Task: estimate the DFT (r2SCAN) result for trigonal BeThBH [P3m1].
Answer: magnetic moment 0.00 μB per atom

Q: What does DFT (r2SCAN) give for Cs2BiReO6 [Fm-3m]?
A: The magnetic moment is 0.00 μB per atom.

Task: estimate the DFT-LDA result for tetragonal RuSrSi [P4/nmm].
Answer: magnetic moment 0.00 μB per atom

Task: estimate the DFT (r2SCAN) result for hexagonal Ga2Ni3Ca [P6/mmm].
Answer: magnetic moment 0.00 μB per atom

Q: What does DFT (PBEsol) give for tetragonal ZnBe2Pt2Ir [P4/mmm]?
A: The magnetic moment is 0.00 μB per atom.

Q: What does DFT (r2SCAN) give for orthorhombic Nb2Ca2O7 [Pna21]?
A: The magnetic moment is 0.00 μB per atom.

Q: What does r²SCAN+rVV10 give for double perovskite TaAlSr2O6 [Fm-3m]?
A: The magnetic moment is 0.00 μB per atom.

Q: What does DFT (r2SCAN) give for orthorhombic PtGeTe [Pca21]?
A: The magnetic moment is 0.00 μB per atom.